Task: estimate the Tersoff (force field) result for ordered Ge₀.₉₃₇₅Si₀.₀₆₂₅ in P3m1 (-1.2% biaxial strain parallel to (0001)).
Answer: energy relative to the unstrained structure 3.970 meV atom⁻¹ and avg. in-plane stress (+ = tension) -2.369 GPa

Task: estimate the GFN1-xTB (tight binding) result for ordered Ga₀.₅Al₀.₅P in P3m1 (under uniaxial strain of +2% in the [1-100] direction, other dimensions fixed).
Answer: energy relative to the unstrained structure 3.300 meV atom⁻¹ and applied uniaxial stress (σ > 0 for tension) 2.377 GPa

Q: What does DFT (PBEsol) give for beta′-AgZn in Pm-3m (-2.25% biaxial strain in the (001) plane) (remark: doubtful)?
A: The energy relative to the unstrained structure is 2.577 meV atom⁻¹.

Task: estimate the PBE+D3 result for zinc-blende gallium(III) antimonide (-0.8% [001] uniaxial strain).
Answer: energy relative to the unstrained structure 0.275 meV atom⁻¹ and applied uniaxial stress (σ > 0 for tension) -0.393 GPa

Task: estimate the non-SCC DFTB (tight binding) result for rock-salt carborundum (+2% biaxial strain parallel to (001)).
Answer: energy relative to the unstrained structure 39.71 meV atom⁻¹ and avg. in-plane stress (+ = tension) 26.35 GPa

Task: estimate the DFT (LDA) result for ordered W₀.₇₅Mo₀.₂₅S₂ in P-6m2 (-4.5% biaxial strain parallel to (0001)).
Answer: energy relative to the unstrained structure 75.43 meV atom⁻¹ and avg. in-plane stress (+ = tension) -17.15 GPa

Task: estimate the PET-OMat-S+D3(BJ) (machine-learned potential) result for W3MoSe8 in Pmm2 (+3.6% uniaxial strain along [010], other dimensions held).
Answer: energy relative to the unstrained structure 3.924 meV atom⁻¹ and applied uniaxial stress (σ > 0 for tension) 1.581 GPa

Q: What does DFT (PBEsol) give for Na₂PO₈Cl in P3 (-1.5% [0001] uniaxial strain)?
A: The energy relative to the unstrained structure is 0.070 meV atom⁻¹ and the applied uniaxial stress (σ > 0 for tension) is -0.092 GPa.